Calculated properties

According to r2SCAN with spin–orbit coupling, La2MgCo2 [Immm] has a Co orbital magnetic moment (spin quantization axis along [1 −0.14 0]) of 0.076 μ_B.
According to r2SCAN with spin–orbit coupling, SnFe₅ [P3̄m1] has an orbital magnetic moment of tin with spins along c of 0.004 μ_B and a m_orb(Sn) for M ∥ a of 0.004 μ_B.
According to r2SCAN with spin–orbit coupling, MnMgRbCl₆ [C2] has a Mn orbital magnetic moment (spin quantization axis along [1 0 −0.65]) of -0.008 μ_B and a Mn orbital magnetic moment (spin quantization axis along [0.82 0 1]) of 0.005 μ_B.
At the r2SCAN with spin–orbit coupling level, Pt₂Co [I4/mmm] shows a Co orbital magnetic moment (spin quantization axis along [−0.09 0 1]) of 0.082 μ_B, a Pt orbital magnetic moment (spin quantization axis along [−0.09 0 1]) of 0.068 μ_B, a Co orbital magnetic moment (spin quantization axis along [1 0 0]) of 0.029 μ_B and a Pt orbital magnetic moment (spin quantization axis along [1 0 0]) of 0.069 μ_B.
According to r2SCAN with spin–orbit coupling, Zr3MnRu2 [P4/mmm] has an orbital magnetic moment of manganese with spins along c of 0.004 μ_B and a m_orb(Mn) for M ∥ a of 0.006 μ_B.
At the r2SCAN with spin–orbit coupling level, CrGa2 [P4/mmm] shows an orbital magnetic moment of chromium with spins along c of -0.016 μ_B and a m_orb(Cr) for M ∥ a of -0.016 μ_B.
At the r2SCAN with spin–orbit coupling level, Pt₉RhSc₂ [P4/mmm] shows an orbital magnetic moment of rhodium with spins along c of 0.018 μ_B and a m_orb(Rh) for M ∥ a of 0.101 μ_B.
At the r2SCAN with spin–orbit coupling level, CrBON [Pmc2₁] shows a m_orb(Cr) for M ∥ a of -0.015 μ_B.
At the r2SCAN with spin–orbit coupling level, Zn₂FeHf [Cmcm] shows a μ_orb of Hf (spins ∥ b) of -0.008 μ_B, a μ_orb of Fe (spins ∥ b) of 0.065 μ_B and an orbital magnetic moment of hafnium with spins along c of -0.039 μ_B.
At the r2SCAN with spin–orbit coupling level, PtRuMnTa [Pmmm] shows an orbital magnetic moment of ruthenium with spins along c of 0.003 μ_B and an orbital magnetic moment of platinum with spins along c of 0.021 μ_B.
At the r2SCAN with spin–orbit coupling level, RhPdPt2 [R-3m] shows an orbital magnetic moment of rhodium with spins along c of 0.068 μ_B, an orbital magnetic moment of palladium with spins along c of 0.036 μ_B, an orbital magnetic moment of platinum with spins along c of 0.076 μ_B, a m_orb(Rh) for M ∥ a of 0.033 μ_B, a m_orb(Pd) for M ∥ a of 0.009 μ_B and a m_orb(Pt) for M ∥ a of 0.103 μ_B.
At the r2SCAN with spin–orbit coupling level, La2Ni3IrGe4 [P-4m2] shows an orbital magnetic moment of iridium with spins along c of 0.027 μ_B and a m_orb(Ir) for M ∥ a of 0.010 μ_B.
At the r2SCAN with spin–orbit coupling level, ZnPtRhMn [F4̄3m] shows a Mn orbital magnetic moment (spin quantization axis along [1 1̄ 1]) of 0.027 μ_B, a Rh orbital magnetic moment (spin quantization axis along [1 1̄ 1]) of -0.008 μ_B, a Pt orbital magnetic moment (spin quantization axis along [1 1̄ 1]) of 0.024 μ_B, a Mn orbital magnetic moment (spin quantization axis along [110]) of 0.028 μ_B, a Rh orbital magnetic moment (spin quantization axis along [110]) of 0.004 μ_B and a Pt orbital magnetic moment (spin quantization axis along [110]) of 0.026 μ_B.
According to r2SCAN with spin–orbit coupling, Pt₃MnSc₂Si₄ [P4̄m2] has a m_orb(Mn) for M ∥ a of 0.047 μ_B, a μ_orb of Sc (spins ∥ b) of 0.007 μ_B and a μ_orb of Mn (spins ∥ b) of 0.045 μ_B.
At the r2SCAN with spin–orbit coupling level, PdMn₂Zr₃ [P4/mmm] shows an orbital magnetic moment of manganese with spins along c of -0.005 μ_B and a m_orb(Mn) for M ∥ a of 0.000 μ_B.
According to r2SCAN with spin–orbit coupling, CrMnGaN [P-3m1] has a Cr orbital magnetic moment (spin quantization axis along [0.30 0.61 1]) of -0.018 μ_B, a Mn orbital magnetic moment (spin quantization axis along [0.30 0.61 1]) of 0.003 μ_B, a m_orb(Cr) for M ∥ a of -0.017 μ_B and a m_orb(Mn) for M ∥ a of 0.003 μ_B.
At the r2SCAN with spin–orbit coupling level, MnSe₂O₈ [C2/m] shows a μ_orb of Mn (spins ∥ b) of -0.016 μ_B and a Mn orbital magnetic moment (spin quantization axis along [0.77 0 1]) of -0.012 μ_B.
According to r2SCAN with spin–orbit coupling, Mn₃ScSi₂ [P6/mmm] has an orbital magnetic moment of manganese with spins along c of 0.013 μ_B and a Mn orbital magnetic moment (spin quantization axis along [120]) of 0.015 μ_B.
According to r2SCAN with spin–orbit coupling, PtCoSc₂C [P4/mmm] has an orbital magnetic moment of scandium with spins along c of -0.010 μ_B, an orbital magnetic moment of cobalt with spins along c of 0.047 μ_B, an orbital magnetic moment of carbon with spins along c of -0.004 μ_B, a m_orb(Sc) for M ∥ a of -0.008 μ_B and a m_orb(Co) for M ∥ a of 0.029 μ_B.
According to r2SCAN with spin–orbit coupling, Zn₂Pt₃Mn [P4/mmm] has an orbital magnetic moment of manganese with spins along c of 0.031 μ_B and a m_orb(Mn) for M ∥ a of 0.025 μ_B.
According to r2SCAN with spin–orbit coupling, MgFeB4 [Cmmm] has an orbital magnetic moment of iron with spins along c of 0.040 μ_B and a μ_orb of Fe (spins ∥ b) of 0.008 μ_B.
At the r2SCAN with spin–orbit coupling level, IrCo₈ [I4/mmm] shows an orbital magnetic moment of iridium with spins along c of 0.140 μ_B and a m_orb(Ir) for M ∥ a of 0.146 μ_B.
According to r2SCAN with spin–orbit coupling, Ru₂CaBa₃O₉ [P6₃/mmc] has an orbital magnetic moment of ruthenium with spins along c of -0.013 μ_B and a m_orb(Ru) for M ∥ a of -0.012 μ_B.
According to r2SCAN with spin–orbit coupling, PdRh₉Fe₂ [P4/mmm] has an orbital magnetic moment of iron with spins along c of 0.059 μ_B and a m_orb(Fe) for M ∥ a of 0.059 μ_B.